Calculated properties

Task: estimate the rev-vdW-DF2//r2SCAN+rVV10 result for the reaction [C4H9S]* + Mo(NMe2)4 → NMe2* + [C4H9S]Mo(NMe2)3 (Mo(NMe2)4 = tetrakis(dimethylamido)molybdenum) at a full inhibitor layer of butanethiol (bound by BuSH → C4H9S* + ½ H2; 6.1 per nm²) on bare W(110) (1.48 nm² cell) (remark: not checked against measurements; a structure isn't fully relaxed; an inhibitor lifts off the surface, over an unknown barrier; from a constrained structure, not a true saddle; its electronic state is in doubt).
Answer: transition-state energy (relative to the separated reactants) 7.91 eV and activation barrier (from the adsorbed state) 8.29 eV

Q: What does ωB97M-V//r2SCAN+rVV10 give for the reaction O-[C10H23Si]* + MoO2Cl2 → O-MoOCl2(O[C10H23Si])* at a full inhibitor layer of (dimethylamino)dimethyl(octyl)silane (bound by SiMe2(nOct)(NMe2) + H* → SiC10H23* + C2H7N; 2.8 per nm²), less one molecule per cell, on amorphous SiO2 with 4.1 OH per nm² (1.45 nm² cell) (remark: not checked against measurements; one patch of a glass that a learned potential made; the reference layer relaxed to a lower form; the slab has a lower form)?
A: The transition-state energy (relative to the separated reactants) is 1.07 eV, the activation barrier (from the adsorbed state) is 1.76 eV and the reaction energy (from the separated reactants to the adsorbed products) is -0.31 eV.

Q: What does r2SCAN+rVV10 give for the reaction RuO4 → RuO3* + O* at a full inhibitor layer of butyl(dimethylamino)dimethylsilane (bound by SiMe2(nBu)(NMe2) → SiC8H20N* + ½ H2; 1.3 per nm²), less one molecule per cell, on bare Cu(111) (1.48 nm² cell) (remark: not checked against measurements)?
A: The transition-state energy (relative to the separated reactants) is -3.11 eV, the activation barrier (from the adsorbed state) is 0.76 eV, the shift of the transition-state energy by the inhibitor (inhibited less uninhibited surface, each at its best site) is -0.30 eV and the reaction energy (from the separated reactants to the adsorbed products) is -3.57 eV.

Task: estimate the optB88-vdW//r2SCAN+rVV10 result for the reaction [C5H9O2]* + Mo(CO)6 → [C5H9O2]Mo(CO)5* + CO at a full inhibitor layer of pivalic acid (bound by tBuCOOH → C5H9O2* + ½ H2; 3.9 per nm²), less one molecule per cell, on bare TiN(100) slab (1.78 nm² cell) (remark: not checked against measurements; from a constrained structure, not a true saddle).
Answer: transition-state energy (relative to the separated reactants) 4.25 eV

Task: estimate the HSE06-D3(BJ)//r2SCAN+rVV10 result for the reaction Mo(C6H6)* + H2 → MoH(C6H6)* + H* (with that H on an atom that held the fragment) on OH-terminated amorphous TiO$_2$ (4.1 groups/nm²) with Mo(C$_6$H$_6$)* from Mo(C$_6$H$_6$)$_2$ adsorption (C$_6$H$_6$ given off as the byproduct) (1.46 nm² cell) (remark: not checked against measurements; a lower path may exist; its electronic state is in doubt; one patch of a glass that a learned potential made; the precursor's own reaction is doubtful; the reference surface relaxed to a lower form).
Answer: transition-state energy (relative to the separated reactants) 1.13 eV

Q: What does rev-vdW-DF2//r2SCAN+rVV10 give for the reaction Ru(EtCp)2 → C14H17Ru* + H* (by C-H scission, on the surface's metal atoms; Ru(EtCp)2 = bis(ethylcyclopentadienyl)ruthenium) at a full inhibitor layer of (dimethylamino)trimethylsilane (bound by SiMe3(NMe2) → SiC3H9* + C2H6N*; 1.1 per nm²), less one molecule per cell, on molybdenum (110) surface with an ordered (2×1) oxygen adlayer in three-fold hollows at half-monolayer coverage (1.82 nm² cell) (remark: not checked against measurements)?
A: The transition-state energy (relative to the separated reactants) is -0.13 eV, the activation barrier (from the adsorbed state) is 0.85 eV, the shift of the transition-state energy by the inhibitor (inhibited less uninhibited surface, each at its best site) is 0.10 eV and the reaction energy (from the separated reactants to the adsorbed products) is -0.91 eV.

Q: What does rev-vdW-DF2//r2SCAN+rVV10 give for the reaction Hf(NMe2)4 → C8H23HfN4* + H* (by C-H scission; Hf(NMe2)4 = tetrakis(dimethylamido)hafnium) at a full inhibitor layer of 1-hexene (bound by BuCHCH2 → C6H11* + ½ H2; 4.4 per nm²), less one molecule per cell, on bare Ru(0001) surface (1.57 nm² cell) (remark: not checked against measurements)?
A: The transition-state energy (relative to the separated reactants) is 0.48 eV, the activation barrier (from the adsorbed state) is 1.34 eV, the shift of the transition-state energy by the inhibitor (inhibited less uninhibited surface, each at its best site) is 3.31 eV and the reaction energy (from the separated reactants to the adsorbed products) is -0.09 eV.

Q: What does rev-vdW-DF2//r2SCAN+rVV10 give for the reaction O-H* + Hf(NMe2)4 → O-Hf(NMe2)3* + HNMe2 (Hf(NMe2)4 = tetrakis(dimethylamido)hafnium) at a full inhibitor layer of p-toluidine (bound by toluidine + OH* → C7H8N* + H2O; 4.2 per nm²), less one molecule per cell, on amorphous HfO$_2$ with 6.7 OH/nm² (1.19 nm² cell) (remark: not checked against measurements; from a constrained structure, not a true saddle; one patch of a glass that a learned potential made)?
A: The transition-state energy (relative to the separated reactants) is 2.27 eV, the activation barrier (from the adsorbed state) is 3.01 eV and the shift of the transition-state energy by the inhibitor (inhibited less uninhibited surface, each at its best site) is 3.94 eV.

Q: What does optB88-vdW//r2SCAN+rVV10 give for the reaction Ru(tmm)(CO)3 → Ru(tmm)(CO)2* + CO (Ru(tmm)(CO)3 = tricarbonyl(trimethylenemethane)ruthenium) at a full inhibitor layer of butylphosphonic acid (bound by BuPO3H2 + OH* → PC4H10O3* + H2O; 3.4 per nm²), less one molecule per cell, on model native oxide of Mo: a-MoO$_3$, 4.1 OH nm⁻² (1.46 nm² cell) (remark: not checked against measurements; a structure isn't fully relaxed; from a constrained structure, not a true saddle; one patch of a glass that a learned potential made; the reference layer relaxed to a lower form)?
A: The transition-state energy (relative to the separated reactants) is 1.37 eV, the activation barrier (from the adsorbed state) is 2.25 eV and the shift of the transition-state energy by the inhibitor (inhibited less uninhibited surface, each at its best site) is 0.89 eV.

Task: estimate the HSE06-D3(BJ)//r2SCAN+rVV10 result for the reaction Ru(tmm)(CO)3 → Ru(tmm)(CO)2* + CO (Ru(tmm)(CO)3 = tricarbonyl(trimethylenemethane)ruthenium) at a full inhibitor layer of (dimethylamino)trimethylsilane (bound by SiMe3(NMe2) → SiC4H12N* + CH3*; 0.9 per nm²) on bare a-Al$_2$O$_3$ (1.11 nm² cell) (remark: not checked against measurements; an unconfirmed saddle; one patch of a glass that a learned potential made).
Answer: transition-state energy (relative to the separated reactants) 0.74 eV, activation barrier (from the adsorbed state) 1.75 eV and shift of the transition-state energy by the inhibitor (inhibited less uninhibited surface, each at its best site) 0.85 eV

Task: estimate the optB88-vdW//r2SCAN+rVV10 result for the reaction MoO2Cl2 → MoO2Cl* + Cl* at a full inhibitor layer of butanethiol (bound by BuSH + OH* → C4H9S* + H2O; 5.8 per nm²) on OH-terminated hexagonal La$_2$O$_3$(0001) at a coverage of 10.0 OH nm⁻² (1.20 nm² cell) (remark: not checked against measurements; from a constrained structure, not a true saddle; the slab has a lower form; the surface has many forms, and lower ones may exist).
Answer: transition-state energy (relative to the separated reactants) 1.25 eV, activation barrier (from the adsorbed state) 1.63 eV and shift of the transition-state energy by the inhibitor (inhibited less uninhibited surface, each at its best site) 4.08 eV

Q: What does optB88-vdW//r2SCAN+rVV10 give for the reaction Ru(tmm)(CO)3 → Ru(tmm)(CO)2* + CO (Ru(tmm)(CO)3 = tricarbonyl(trimethylenemethane)ruthenium) at a full inhibitor layer of pyridine (bound by pyridine → pyridine*; 1.9 per nm²) on disordered RuO2 layer on Ru(0001), with 3.8 OH per nm² (a model of ruthenium's native oxide) (1.57 nm² cell) (remark: not checked against measurements; from a constrained structure, not a true saddle; its electronic state is in doubt; one patch of a glass that a learned potential made; the reference layer relaxed to a lower form; the true top may be higher)?
A: The transition-state energy (relative to the separated reactants) is 0.37 eV, the activation barrier (from the adsorbed state) is 1.57 eV and the shift of the transition-state energy by the inhibitor (inhibited less uninhibited surface, each at its best site) is 0.08 eV.

Task: estimate the r2SCAN+rVV10 result for the reaction Hf(NMe2)4 → C8H23HfN4* + H* (by C-H scission; Hf(NMe2)4 = tetrakis(dimethylamido)hafnium) at a full inhibitor layer of ethanol (bound by EtOH → C2H5O* + H*; 5.1 per nm²), less one molecule per cell, on bare C54 TiSi$_2$(001) surface (1.57 nm² cell) (remark: not checked against measurements; a lower path may exist; the inhibitors move aside, over an unknown barrier; the slab has a lower form).
Answer: transition-state energy (relative to the separated reactants) 0.93 eV, activation barrier (from the adsorbed state) 1.75 eV and shift of the transition-state energy by the inhibitor (inhibited less uninhibited surface, each at its best site) 3.38 eV